Calculated properties

Compound & Case & Functional & Remark & Initial-state O 1s binding-energy shift (relative to its element's mean in the defect-free film) [eV] & Initial-state O 1s binding-energy shift (relative to the same atom without the defect) [eV] \\
\hline
a-InGaZnO$_{4}$ at a low density of 5.53 g/cm³ & O atom (bonded to 3 In and 1 Ga; 2.74 Å from the defect) at an O vacancy (charge 0; the missing O was bonded to 2 In, 1 Ga and 1 Zn; nearest metals Zn at 1.5 Å, Ga at 1.6 Å, In at 2.3 Å, In at 2.6 Å and Zn at 3.8 Å) & r2SCAN & not checked against measurements; a learned potential made the glass; with the core hole its sign may differ & 0.14 & 0.20 \\